## La-Ga compound LaGa<sub>6</sub> [P4/nbm]
r²SCAN results
calculated energy gap: 0.00 eV

## rock-salt SnSb [Fm-3m]
GGA-PBEsol results
a-axis length: 6.093 Å
crystallographic density D<sub>x</sub>: 7.062 g cm⁻³
average nearest-neighbor distance: 3.046 Å
shortest interatomic distance d<sub>min</sub>: 3.046 Å
measured: a = 6.142 Å (cubic B1), density 6.94 g/cm³ (B1)

## (100) GeSc<sub>2</sub>Se<sub>2</sub>Te<sub>2</sub> surface [Imm2], 14.0-Å-thick slab
GGA-PBEsol results
CBM depth below vacuum: 4.22 eV

## (11-20) ordered GaP<sub>0.5</sub>Sb<sub>0.5</sub> surface [P3m1], 8.3-Å-thick slab
GGA-PBE results
average nearest-neighbor distance: 2.435 Å
film thickness measured between the outermost atomic centers: 7.252 Å
shortest interatomic distance d<sub>min</sub>: 2.332 Å

## (010) ordered Mg<sub>0.25</sub>Cd<sub>0.25</sub>Zn<sub>0.5</sub>O surface [Cm], 6.8-Å-thick slab
HSE06@PBE results
ionisation energy: 7.23 eV

## (100) ZrGeO<sub>4</sub> surface [I-4m2], 7.6-Å-thick slab
GGA-PBEsol results
surface energy σ: 0.91 J/m2

## tetragonal WSi2 [I4/mmm], neutral N interstitial, 27-atom cell, Si-rich
PET-OMAD-S (machine-learned potential) results
formation energy: 2.61 eV

## SnGe9 [Cm], neutral Ge vacancy (site 5 of 9), 30-atom cell, Sn-rich
DFT-LDA results
remark: doubtful: it includes the strain energy of another functional's geometry
formation energy: 2.89 eV